Computed values

K2PdZn2Cl8 (C2/m) | DFT-PBEsol | avg. NN distance at the Zn site (2 neighbors): 2.176 Å